Computed values

an optimally tuned hybrid (PBE-based, with a spin-orbit correction) gives AgBiSeS (Cmc2_1) a computed smallest vertical gap minus fundamental gap at the optimally tuned hybrid level of 0.26 eV.
an optimally tuned hybrid (PBE-based) predicts that Li2Mg4O5 (P-3m1) has a computed smallest vertical gap minus fundamental gap at the optimally tuned hybrid level of 0.00 eV, an optimally tuned short-range exact-exchange fraction of 35.8 % and a spread Ω of the Wannier function used in the optimal tuning of 0.87 Å².
an optimally tuned hybrid (PBE-based, with a spin-orbit correction) gives CuSiPS (Pca21) a computed smallest vertical gap minus fundamental gap at the optimally tuned hybrid level of 0.39 eV.
an optimally tuned hybrid (PBE-based, with a spin-orbit correction) gives SnBrF (Pnma) a computed smallest vertical gap minus fundamental gap at the optimally tuned hybrid level of 0.06 eV.
an optimally tuned hybrid (PBE-based, with a spin-orbit correction) gives CaIn2N2 (P6_3/mmc) a computed smallest vertical gap minus fundamental gap at the optimally tuned hybrid level of 0.00 eV.
an optimally tuned hybrid (PBE-based, with a spin-orbit correction) predicts that LiCdBSe3 (Cc) has a computed smallest vertical gap minus fundamental gap at the optimally tuned hybrid level of 0.11 eV.
an optimally tuned hybrid (PBE-based, with a spin-orbit correction) gives Rb6HgSe4 (P6_3mc) a computed smallest vertical gap minus fundamental gap at the optimally tuned hybrid level of 0.00 eV.
an optimally tuned hybrid (PBE-based, with a spin-orbit correction) predicts that AgRh(CO3)2 (R-3) has a computed smallest vertical gap minus fundamental gap at the optimally tuned hybrid level of 0.06 eV.
an optimally tuned hybrid (PBE-based, with a spin-orbit correction) predicts that NaIrS2 (R-3m) has a computed smallest vertical gap minus fundamental gap at the optimally tuned hybrid level of 0.10 eV.
an optimally tuned hybrid (PBE-based, with a spin-orbit correction) predicts that Be2BrF3 (P21) has a computed smallest vertical gap minus fundamental gap at the optimally tuned hybrid level of 0.08 eV.
an optimally tuned hybrid (PBE-based, with a spin-orbit correction) predicts that Ba4SnS4F4 (I-42m) has a computed smallest vertical gap minus fundamental gap at the optimally tuned hybrid level of 0.00 eV.
an optimally tuned hybrid (PBE-based, with a spin-orbit correction) gives Cd(SeCN)2 (P2_1/c) a computed smallest vertical gap minus fundamental gap at the optimally tuned hybrid level of 0.03 eV.
an optimally tuned hybrid (PBE-based, with a spin-orbit correction) predicts that K2TiMoO6 (R3m) has a computed smallest vertical gap minus fundamental gap at the optimally tuned hybrid level of 0.02 eV.
an optimally tuned hybrid (PBE-based, with a spin-orbit correction) gives BiI2Cl (Immm) a computed smallest vertical gap minus fundamental gap at the optimally tuned hybrid level of 0.00 eV.
an optimally tuned hybrid (PBE-based, with a spin-orbit correction) predicts that CaMg2Sb2 (P-3m1) has a computed smallest vertical gap minus fundamental gap at the optimally tuned hybrid level of 0.75 eV.
an optimally tuned hybrid (PBE-based, with a spin-orbit correction) gives Li2SnO3 (C2/c) a computed smallest vertical gap minus fundamental gap at the optimally tuned hybrid level of 0.06 eV.
an optimally tuned hybrid (PBE-based, with a spin-orbit correction) gives HgWO4 (P2/c) a computed smallest vertical gap minus fundamental gap at the optimally tuned hybrid level of 0.36 eV.
an optimally tuned hybrid (PBE-based, with a spin-orbit correction) gives LaN (R3m) a computed smallest vertical gap minus fundamental gap at the optimally tuned hybrid level of 0.00 eV.
an optimally tuned hybrid (PBE-based, with a spin-orbit correction) predicts that HfS3 (P2_1/m) has a computed smallest vertical gap minus fundamental gap at the optimally tuned hybrid level of 0.04 eV.
an optimally tuned hybrid (PBE-based) predicts that Li4(CN2)F2 (C2/m) has a computed smallest vertical gap minus fundamental gap at the optimally tuned hybrid level of 0.20 eV, an optimally tuned short-range exact-exchange fraction of 39.7 % and a spread Ω of the Wannier function used in the optimal tuning of 2.65 Å².
an optimally tuned hybrid (PBE-based) gives LiScS2 (R-3m) a computed smallest vertical gap minus fundamental gap at the optimally tuned hybrid level of 1.20 eV, an optimally tuned short-range exact-exchange fraction of 30.2 % and a spread Ω of the Wannier function used in the optimal tuning of 2.15 Å².
an optimally tuned hybrid (PBE-based, with a spin-orbit correction) predicts that ZnMoN2 (P6_3/mmc) has a computed smallest vertical gap minus fundamental gap at the optimally tuned hybrid level of 0.97 eV.
an optimally tuned hybrid (PBE-based, with a spin-orbit correction) predicts that CsLiCdSe2 (I-4m2) has a computed smallest vertical gap minus fundamental gap at the optimally tuned hybrid level of 0.00 eV.
an optimally tuned hybrid (PBE-based, with a spin-orbit correction) predicts that Ba3In2O5Cl2 (I2_13) has a computed smallest vertical gap minus fundamental gap at the optimally tuned hybrid level of 0.00 eV.